- rhombohedral BaTiO3 in R3m, interstitial H: DD-RSH-CAM (remark: a lower state may be missing; not checked against measurements) FWHM at 300 K of the luminescence from hole capture by a centre of charge 0 0.69 eV
- zinc indium gallium oxide (ZnInGaO4) in R3m, rhenium at the zinc position (Re_Zn): HSE06 hybrid DFT 300 K emission peak width (FWHM) for capture of a CBM electron by the +4 charge state 0.69 eV
- zinc-blende InP in F-43m, bismuth at the phosphorus position (Bi_P): DD-RSH-CAM 300 K emission peak width (FWHM) for capture of a CBM electron by the +1 charge state 0.21 eV
- 4H-SiC, hydrogen at the carbon position (H_C), Wyckoff 2a site, 4-fold coordinated by Si, mean neighbour distance 1.89 Å: DD-RSH-CAM FWHM at 300 K of the luminescence from hole capture by a centre of charge 0 0.45 eV